Compound  Space group  Theory  Remark  HSE06 limiting injection barrier from Si [eV]  HSE06 hole injection barrier from silicon at the most stable surface [eV]
Sr4BiO7(001) surface  No. 4  band alignment (HSE06, as a correction to r2SCAN+rVV10)  about 0.9 eV more on a face of like energy  -0.63  -0.63